Computed values

Crystal; Space group; Theory; Result
Al20Cr2La; Fd-3m; DFT-r2SCAN; "nearest-neighbour bond length d(Cr–Al) 2.56 angstrom; first-neighbor distance r(Al–Al) 2.71 angstrom; nearest-neighbour bond length d(La–Al) 3.13 angstrom"
C38H32O4Si4; P-1; r²SCAN+rVV10; "nearest-neighbour bond length d(H–C) 1.08 angstrom; first-neighbor distance r(C–C) 1.39 angstrom; nearest-neighbour bond length d(Si–O) 1.63 angstrom"
BeAgSrF5; Cmcm; DFT-r2SCAN; "nearest-neighbour bond length d(Be–F) 1.55 angstrom; nearest-neighbour bond length d(Ag–F) 2.20 angstrom; nearest-neighbour bond length d(Sr–F) 2.39 angstrom"
NaRbTeCl6; P312; r²SCAN+rVV10; "nearest-neighbour bond length d(Te–Cl) 2.56 angstrom; nearest-neighbour bond length d(Na–Cl) 2.76 angstrom; nearest-neighbour bond length d(Rb–Cl) 3.23 angstrom"
BiNd2Cs3Se6; C2/m; r²SCAN+rVV10; "nearest-neighbour bond length d(Bi–Se) 2.97 angstrom; nearest-neighbour bond length d(Nd–Se) 2.98 angstrom; nearest-neighbour bond length d(Cs–Se) 3.58 angstrom"
Hf3Mn2Au; P4/mmm; DFT-r2SCAN; "nearest-neighbour bond length d(Hf–Mn) 2.83 angstrom; nearest-neighbour bond length d(Hf–Au) 2.95 angstrom"
Tl3Cd2I7; Pbam; r²SCAN+rVV10; "nearest-neighbour bond length d(Cd–I) 2.78 angstrom; nearest-neighbour bond length d(Tl–I) 3.48 angstrom"
Ti4Y2Si3N3; C2/c; DFT-r2SCAN; "nearest-neighbour bond length d(Ti–N) 2.08 angstrom; nearest-neighbour bond length d(Y–N) 2.38 angstrom; first-neighbor distance r(Si–Si) 2.70 angstrom"
Zn11NiSc; C2/m; DFT-r2SCAN; "nearest-neighbour bond length d(Ni–Zn) 2.48 angstrom; first-neighbor distance r(Zn–Zn) 2.49 angstrom; nearest-neighbour bond length d(Sc–Zn) 3.02 angstrom"
Ca3GaGe2; Pnma; DFT-r2SCAN; "nearest-neighbour bond length d(Ga–Ge) 2.55 angstrom; nearest-neighbour bond length d(Ca–Ga) 2.95 angstrom; nearest-neighbour bond length d(Ca–Ge) 3.01 angstrom"
Zn4Au2Sr; P42/mnm; DFT-r2SCAN; "nearest-neighbour bond length d(Au–Zn) 2.63 angstrom; nearest-neighbour bond length d(Sr–Au) 3.13 angstrom"
GaInRh; P-62m; DFT-r2SCAN; "nearest-neighbour bond length d(Rh–Ga) 2.57 angstrom; nearest-neighbour bond length d(Rh–In) 2.77 angstrom"
ScIrPtZn; F-43m; DFT-r2SCAN; "nearest-neighbour bond length d(Ir–Zn) 2.71 angstrom; nearest-neighbour bond length d(Sc–Ir) 2.71 angstrom; nearest-neighbour bond length d(Sc–Pt) 2.71 angstrom"
NiCl2·2H2O; C2/m; r²SCAN+U+rVV10; "nearest-neighbour bond length d(O–H) 0.97 angstrom; nearest-neighbour bond length d(Ni–O) 2.02 angstrom; nearest-neighbour bond length d(H–Cl) 2.22 angstrom"
MoMn3B4; Pm; DFT-r2SCAN; "first-neighbor distance r(B–B) 1.80 angstrom; nearest-neighbour bond length d(Mn–B) 2.17 angstrom; nearest-neighbour bond length d(Mo–B) 2.27 angstrom"
NiLa2GeO6; P21/c; r²SCAN+U; "nearest-neighbour bond length d(Ge–O) 1.90 angstrom; nearest-neighbour bond length d(Ni–O) 2.06 angstrom; nearest-neighbour bond length d(La–O) 2.41 angstrom"